Calculated properties

ordered Sr3Al0.5In0.5N3 [P-6] | PBEsol | effective mass of electrons: 0.18 m0
Hg3AsSe3SI [P6_3mc], freestanding sheet, 1 layer | PBEsol+D3(BJ) | effective mass of electrons: 0.35 m0
GeAsSe [Pnna], freestanding sheet, 1 layer | PBEsol+D3(BJ) | effective mass of electrons: 0.54 m0
HfGeSnSiO8 [I-4m2] | LDA | effective mass of electrons: 0.24 m0